Within PBEsol, SiO2 (P3_121) (low-quartz structure, stretched by the same strain along both in-plane axes of (0001), thickness free to change) is found to have a mean in-plane true stress σ∥ (biaxial ε = 8%) of 7.22 GPa, a mean in-plane true stress σ∥ (biaxial ε = 10%) of 9.95 GPa, a mean in-plane true stress σ∥ (biaxial ε = 12%) of 12.7 GPa, a mean in-plane true stress σ∥ (biaxial ε = 14%) of 15.3 GPa, a mean in-plane true stress σ∥ (biaxial ε = 16%) of 18.0 GPa and a mean in-plane true stress σ∥ (biaxial ε = 18%) of 20.5 GPa.
A Ga atom (neighbours O at 1.80, 1.82 and 1.91 Å; H at 1.63 Å; nearest metal Zn at 3.13 Å; 1.63 Å from the defect) at an O vacancy holding two H (charge 0; as two H on metals; the missing O was bonded to 2 Ga and 1 Zn; nearest metals Zn at 1.8 Å, Ga at 2.0 Å, Ga at 2.2 Å, In at 3.6 Å and Zn at 3.7 Å) in amorphous InGaZnO4 cooled from the melt at 270 K/ps was studied in r2SCAN (remark: not checked against measurements; a learned potential made the glass; includes a lasting rearrangement of the glass; with the core hole its sign may differ), where its Ga 1s binding energy shift without final-state effects, relative to the Ga average in the defect-free film equals 0.18 eV and its initial-state chemical shift of the Ga 1s XPS binding energy from the same atom's defect-free value equals -0.30 eV.
A C atom (in C10H9Ru; bonded to H and 2 C, and to 2 Ru of the surface; one of 2 alike) of reacted RuCp2 (split into C10H9Ru (on Ru) and H (on Ru)) on bare Ru(0001) surface (surface coverage 0.99 nm⁻²) was studied in RPBE ΔSCF on r2SCAN+rVV10 geometries (remark: not checked against measurements; other products may be lower), where its C 1s core-electron binding energy shift (ΔCEBE) from C attached to H, 2 C and Ru in an isolated RuCp2 molecule after adding the work function of the surface without adsorbate equals -0.56 eV.
Within r2SCAN+rVV10, a vacuum-separated HfO2 (101) slab containing 5 cation planes and constructed from the tetragonal structure (space group P42/nmc) (indexed with a = 3.6 Å, b = 3.6 Å, c = 5.2 Å, 4 × (O → NH) per 45 Å² on each surface) (remark: not checked against measurements; it may have no barrier to the lower form; only metastable) is found to have a ⟨q_Bader⟩ of cations in cation layer 1 (surface layer = 1, average of both faces) of 2.59 e, a ⟨q_Bader⟩ of cations in cation layer 2 (surface layer = 1, average of both faces) of 2.68 e and a ⟨q_Bader⟩ of cations in cation layer 3 (surface layer = 1, average of both faces) of 2.68 e.